formula & space group & functional & remark & excess enthalpy over a mechanical mixture of P$\bar{3}$m1 Rb$_{4}$IrCuC$_{4}$ and P$\bar{3}$m1 Cs$_{4}$IrCuC$_{4}$ [meV atom⁻¹] \\
\hline
CsRb$_{3}$IrCuC$_{4}$ & No. 156 & HSE03 & doubtful: it includes the strain energy of another functional's geometry & 3.431 \\